{"formula": "monoclinic BaCuO₆Se₂", "sg": "#15", "case": "temperature: 300, mass of: Ba, mass: 87.6", "xc": "Boltzmann equation in r2SCAN+U, with Ba's mass set to 87.6", "average phonon linewidth-to-frequency ratio at 300 K from the r2SCAN+U Boltzmann transport equation with the mass of one element modified [%]": 3.72, "relative coherence contribution to the lattice thermal conductivity at 300 K (BTE, r2SCAN+U, mass of one element modified) [%]": 19.44, "four-phonon scattering fraction for heat-carrying phonons at 300 K (BTE, r2SCAN+U, one element's mass changed) [%]": 23.5, "mean free path above which phonons carry half of the heat at 300 K (Boltzmann transport equation, r²SCAN+U, altered mass for one element) [nm]": 6.8}
{"formula": "trigonal O₉Pd₄Ta₂", "sg": "#165", "case": "temperature: 300, grain: 20, mass of: Pd, mass: 58.7", "xc": "Boltzmann equation in r2SCAN+U, with Pd's mass set to 58.7", "average phonon linewidth-to-frequency ratio at 300 K from the r2SCAN+U Boltzmann transport equation with the mass of one element modified [%]": 2.37, "relative coherence contribution to the lattice thermal conductivity at 300 K (BTE, r2SCAN+U, mass of one element modified) [%]": 7.20, "four-phonon scattering fraction for heat-carrying phonons at 300 K (BTE, r2SCAN+U, one element's mass changed) [%]": 5.4, "mean free path above which phonons carry half of the heat at 300 K (Boltzmann transport equation, r²SCAN+U, altered mass for one element) [nm]": 56.5}
{"formula": "trigonal Mg₂O₃V", "sg": "#164", "case": "temperature: 300, grain: 50, mass of: V, mass: 24.3", "xc": "Boltzmann equation in r2SCAN+U, with V's mass set to 24.3", "average phonon linewidth-to-frequency ratio at 300 K from the r2SCAN+U Boltzmann transport equation with the mass of one element modified [%]": 0.50, "relative coherence contribution to the lattice thermal conductivity at 300 K (BTE, r2SCAN+U, mass of one element modified) [%]": 0.79, "four-phonon scattering fraction for heat-carrying phonons at 300 K (BTE, r2SCAN+U, one element's mass changed) [%]": 9.6, "mean free path above which phonons carry half of the heat at 300 K (Boltzmann transport equation, r²SCAN+U, altered mass for one element) [nm]": 31.0}
{"formula": "Li2NiO2", "sg": "P-3m1", "case": "temperature: 300, grain: 50, mass of: Li, mass: 59.0", "xc": "Boltzmann equation in r2SCAN+U, with Li's mass set to 59", "average phonon linewidth-to-frequency ratio at 300 K from the r2SCAN+U Boltzmann transport equation with the mass of one element modified [%]": 2.30, "relative coherence contribution to the lattice thermal conductivity at 300 K (BTE, r2SCAN+U, mass of one element modified) [%]": 3.00, "four-phonon scattering fraction for heat-carrying phonons at 300 K (BTE, r2SCAN+U, one element's mass changed) [%]": 6.0, "mean free path above which phonons carry half of the heat at 300 K (Boltzmann transport equation, r²SCAN+U, altered mass for one element) [nm]": 29.3}
{"formula": "trigonal CrErO₆Te", "sg": "#163", "case": "temperature: 300, mass of: Er, mass: 88.9", "xc": "Boltzmann equation in r2SCAN+U, with Er's mass set to 88.9", "average phonon linewidth-to-frequency ratio at 300 K from the r2SCAN+U Boltzmann transport equation with the mass of one element modified [%]": 0.83, "relative coherence contribution to the lattice thermal conductivity at 300 K (BTE, r2SCAN+U, mass of one element modified) [%]": 2.65, "four-phonon scattering fraction for heat-carrying phonons at 300 K (BTE, r2SCAN+U, one element's mass changed) [%]": 2.5, "mean free path above which phonons carry half of the heat at 300 K (Boltzmann transport equation, r²SCAN+U, altered mass for one element) [nm]": 56.5}
{"formula": "tetragonal Cr₂O₆Te", "sg": "#136", "case": "temperature: 300, mass of: Te, mass: 52.0", "xc": "Boltzmann equation in r2SCAN+U, with Te's mass set to 52", "average phonon linewidth-to-frequency ratio at 300 K from the r2SCAN+U Boltzmann transport equation with the mass of one element modified [%]": 0.50, "relative coherence contribution to the lattice thermal conductivity at 300 K (BTE, r2SCAN+U, mass of one element modified) [%]": 1.00, "four-phonon scattering fraction for heat-carrying phonons at 300 K (BTE, r2SCAN+U, one element's mass changed) [%]": 4.0, "mean free path above which phonons carry half of the heat at 300 K (Boltzmann transport equation, r²SCAN+U, altered mass for one element) [nm]": 89.9}
{"formula": "monoclinic Mn₃Ni₂O₈", "sg": "#12", "case": "temperature: 300, mass of: Mn, mass: 72.6", "xc": "Boltzmann equation in r2SCAN+U, with Mn's mass set to 72.6", "average phonon linewidth-to-frequency ratio at 300 K from the r2SCAN+U Boltzmann transport equation with the mass of one element modified [%]": 0.85, "relative coherence contribution to the lattice thermal conductivity at 300 K (BTE, r2SCAN+U, mass of one element modified) [%]": 0.96, "four-phonon scattering fraction for heat-carrying phonons at 300 K (BTE, r2SCAN+U, one element's mass changed) [%]": 2.9, "mean free path above which phonons carry half of the heat at 300 K (Boltzmann transport equation, r²SCAN+U, altered mass for one element) [nm]": 123.4}
{"formula": "delafossite CuFeO₂", "case": "temperature: 300, mass of: Cu, mass: 16.0", "xc": "Boltzmann equation in r2SCAN+U, with Cu's mass set to 16", "average phonon linewidth-to-frequency ratio at 300 K from the r2SCAN+U Boltzmann transport equation with the mass of one element modified [%]": 1.77, "relative coherence contribution to the lattice thermal conductivity at 300 K (BTE, r2SCAN+U, mass of one element modified) [%]": 1.01, "four-phonon scattering fraction for heat-carrying phonons at 300 K (BTE, r2SCAN+U, one element's mass changed) [%]": 13.9, "mean free path above which phonons carry half of the heat at 300 K (Boltzmann transport equation, r²SCAN+U, altered mass for one element) [nm]": 117.1}